formula & symmetry & method & remark & net moment [μB per atom] \\
\hline
monoclinic TaHf$_{2}$O$_{5}$N & P2$_{1}$/c & r²SCAN & - & 0.0 \\
tetragonal CuSr$_{4}$Li$_{7}$Si$_{4}$O$_{16}$ & P$\bar{4}$ & r²SCAN & - & 0.0 \\
orthorhombic Al$_{17}$IrZr$_{36}$C$_{18}$ & Amm2 & r²SCAN & - & 0.0 \\
tetragonal SnCdNa$_{2}$S$_{4}$ & I$\bar{4}$ & r2SCAN+rVV10 & - & 0.0 \\
tetragonal Sn$_{4}$Ru$_{4}$Ni$_{2}$Er$_{5}$Si$_{4}$Te$_{2}$ & I4/mmm & r²SCAN & 4f moments left out & 0.0 \\
cubic Ti$_{2}$CaRaO$_{6}$ & Pm$\bar{3}$m & r2SCAN+rVV10 & - & 0.0 \\
orthorhombic Rh$_{3}$Ni & Cmcm & r²SCAN & - & 0.8 \\
orthorhombic GaRu$_{4}$Sc$_{5}$ & Cmmm & r²SCAN & - & 0.0 \\
orthorhombic BaSi$_{3}$O$_{7}$ & Ama2 & r²SCAN & - & 0.0 \\
rhombohedral AlPt$_{2}$Ir$_{2}$Zr$_{2}$KAs$_{2}$ & R3m & r²SCAN & - & 0.0 \\
orthorhombic AlTi$_{2}$Si$_{3}$ & Amm2 & r²SCAN & - & 0.0 \\
rhombohedral PbSr$_{2}$Li$_{6}$O$_{6}$ & R$\bar{3}$ & r²SCAN & - & 0.0 \\
tetragonal AgY$_{2}$KO$_{5}$ & P4/mbm & r²SCAN & - & 0.0 \\
Cs3VS4 & Pnma & r²SCAN & - & 0.0 \\
Ru3Ir & Pm-3m & r²SCAN & - & 0.0 \\
trigonal LuBaHO$_{2}$ & P3$_{1}$ & HSEsol & - & 0.0 \\
orthorhombic ScBiS$_{3}$ & Pnma & r2SCAN+rVV10 & - & 0.0 \\
tetragonal Al$_{6}$ZnCu$_{2}$Ti$_{3}$ & P4/mmm & r2SCAN+rVV10 & - & 0.0 \\
rhombohedral Gd$_{4}$Si$_{3}$O$_{12}$ & R3 & HSE06 & the magnetic order is undecided & 0.4 \\
orthorhombic Ni$_{4}$ScAs$_{2}$ & Cmmm & r²SCAN & - & 0.0 \\
orthorhombic Rh$_{2}$Ni$_{10}$Y$_{3}$La$_{2}$ & Imm2 & GGA-PBEsol & - & 0.0 \\
LuNb4O8 & P-6m2 & r²SCAN & - & 0.0 \\
monoclinic MoMgCa$_{2}$O$_{6}$ & P2$_{1}$/c & GGA-PBEsol & - & 0.0 \\
tetragonal GaW$_{17}$P$_{2}$ & P4/mmm & r²SCAN & - & 0.0 \\